Formula	Space group	System	Method	Result
kyawthuite (BiSbO4)	-	-1% (001) biaxial strain	DFT (PBEsol)	maximum first-shell Bi–neighbour separation r_max 2.310 Å; relative change in the (001) interplanar spacing 1.122 %
BiMnS3	C2/m	+2.25% (010) biaxial strain	rev-vdW-DF2	maximum first-shell Bi–neighbour separation r_max 2.800 Å; relative change in the (010) interplanar spacing -1.724 %